HISS predicts that F at an interstitial site in amorphous In-Zn oxide (In:Zn = 2:1 at. ratio) (site occupied as fluoride at defect charge -1, F lying 2.13 Å from one In and 2.25 and 2.30 Å from two Zn cations, electron chemical potential at the CBM, ½F2 reference state) (remark: a learned potential made the glass; not checked against measurements; one site in one model) has an E_form, charge state -1 of -3.57 eV.
HISS predicts that F at an interstitial site in amorphous In-Zn oxide (In:Zn = 1:2 at. ratio) (site of a threefold-coordinated fluoride anion at charge -1, F–Zn distances of 1.97, 2.05 and 2.40 Å, Fermi energy at the conduction band edge, with respect to ½F2) (remark: a learned potential made the glass; not checked against measurements; one site in one model) has an E_form, charge state -1 of -3.55 eV.
r2SCAN meta-GGA predicts that Cl on O's site in amorphous In-Ga-Zn oxide (In:Ga:Zn = 2:3:1) (at an O site originally bonded to Ga at 1.83 Å, In at 2.01 Å, In at 2.33 Å, Fermi level at the conduction band minimum, against ½Cl2 and ½O2) (remark: a learned potential made the glass; not checked against measurements; one site in one model; the ion has left its site, so it's more like an interstitial near a neutral vacancy) has an E_form, charge state -1 of 2.48 eV.
HISS predicts that molecular N2 trapped interstitially in an amorphous In/Ga/Zn oxide, In:Ga:Zn = 1:2:1 (at a site beside a void where it rests at charge 0 as an N2 molecule, with N bonded to In at 2.53 Å, and N bonded to In at 2.50 Å, Fermi level at the conduction band minimum, against N2 gas) (remark: a learned potential made the glass; not checked against measurements; without dispersion; one site in one model) has an E_form, charge state 0 of 0.82 eV.
rev-vdW-DF2 gives the BHN(C(CH3)(NCH(CH3)2))(CH(CH3)2) adsorbate on the (0001) face of cobalt (remark: this method missed its lab check) a reaction energy of formation from gaseous BH3, NH3, CH4 and H2 of 3.43 eV.
RPBE//rev-vdW-DF2 gives Al(C2H5)3Br adsorbed on Al-terminated γ-TiAl(110) (remark: the same calculation in rev-vdW-DF2 missed its lab check) a formation energy w.r.t. Al(s) + HBr(g) + CH4(g) + H2(g) of 3.70 eV.
DD-PBE0 predicts that molecular O2 trapped interstitially in an amorphous In/Ga/Zn oxide, In:Ga:Zn = 5:1:6 (at a site beside a void where it rests at charge 0 as a triplet O2 molecule, with O bonded to Zn at 2.33 Å, and O bonded to In at 2.56 Å, Fermi level at the conduction band minimum, against O2 gas) (remark: a learned potential made the glass; not checked against measurements, and a related check on crystals missed; without dispersion; one site in one model) has an E_form, charge state 0 of 1.50 eV and an E_form, charge state -2 of -0.16 eV.
HISS gives interstitial H near the interface of amorphous ZrO2 on amorphous Al2O3 (0.6 Å into the amorphous Al2O3 from interface 1, bonded to 1 O at charge +1, bonded to 2 Zr at charge -1, Fermi level at the VBM of amorphous ZrO2, against H2 molecules) (remark: one site in one model; not checked against measurements) an E_form(q = +1) of -3.51 eV, an E_form(q = 0) of 2.55 eV and an E_form(q = -1) of 5.20 eV.
rev-vdW-DF2 predicts that CH3CH2C(O)CHCHCHCH_ads on iridium (111) (remark: this method missed its lab check) has an E_form (ref. CH4(g), H2O(g), H2(g)) of 5.36 eV.
HSE06 hybrid DFT predicts that an interstitially incorporated O2 molecule in amorphous-phase InGaZnO4 (at a void-edge site hosting molecular O2 (S = 1) at q = 0, neither O coordinated to a metal, E_F = E_C, O2 gas reference) (remark: a learned potential made the glass; not checked against measurements, and a related check on crystals missed; without dispersion; one site in one model; includes a lasting rearrangement of the glass) has an E_form, charge state -1 of -0.13 eV and an E_form, charge state -2 of -0.52 eV.
rev-vdW-DF2 gives cyclo[CCCHCHCH] adsorbed on Mo/N-terminated β-Mo2N(001) (remark: this method missed its lab check) an energy of formation from CH4(g) and H2(g) of 4.53 eV.
r²SCAN+rVV10//rev-vdW-DF2 predicts that CHCHCHCCCHO_ads on rhodium (211) (remark: the same calculation in rev-vdW-DF2 missed its lab check; the slab's lower magnetic state isn't used) has an E_form (ref. CH4(g), H2O(g), H2(g)) of 6.50 eV.